compound	symmetry	case	functional	result
cubic cadmium beryllium selenide (Cd₃BeSe₄)	P-43m	holes	r²SCAN + SOC	(PF/τ)_max (300 K, abs(S) ≥ 100 μV/K) 12 ×10¹⁰ W/(m K² s)
beta-strontium cyanamide	R-3m	holes	r²SCAN + SOC	Seebeck coefficient α for a doping density of 1e+18/cm³ at 900 K 778 μV/K; Seebeck coefficient α for a doping density of 1e+19/cm³ at 900 K 580 μV/K; Seebeck coefficient α for a doping density of 1e+20/cm³ at 900 K 383 μV/K; Seebeck coefficient α for a doping density of 1e+21/cm³ at 900 K 201 μV/K
InSiS3	P-31m	-	r²SCAN+rVV10	per-axis rms displacement of In atoms from equilibrium at 298 K 0.117 Å; per-axis rms displacement of Si atoms from equilibrium at 298 K 0.101 Å; per-axis rms displacement of S atoms from equilibrium at 298 K 0.109 Å
schafarzikite-type zinc antimonite	-	-	r2SCAN	highest polar LO phonon frequency 717 cm^-1